Al substituting for Co at the Σ9 (221)[1-10] symmetric tilt grain boundary in fluorite CoSi2, in the boundary plane on an Co site, 1 solute per 1.27 nm² / r²SCAN (remark: not checked against measurements) / segregation energy from a substitutional site in bulk CoSi2 (negative if bound) -0.39 eV